With RPBE, we obtain for Fe on the Al site in cubic nickel monoaluminide (NiAl) (No. 221) (remark: not checked against measurements) a formation energy above that of the most favorable Fe site, at the Ni-rich extreme where the formation energy of a native defect falls to zero of 0.00 eV, a formation energy above that of the most favorable Fe site, at the Al-rich extreme where the formation energy of a native defect falls to zero of 1.44 eV and a formation energy relative to the most stable Fe site, at the midpoint of the chemical potential range of 0.53 eV. With DFT-PBEsol, we obtain for Fe on the Ni site in orthorhombic nickel monosilicide (NiSi) (No. 62) (remark: not checked against measurements) a formation energy above that of the most favorable Fe site, at the Ni-rich extreme where the formation energy of a native defect falls to zero of 0.00 eV, a formation energy above that of the most favorable Fe site, at the Si-rich extreme where the formation energy of a native defect falls to zero of 0.00 eV and a formation energy relative to the most stable Fe site, at the midpoint of the chemical potential range of 0.00 eV.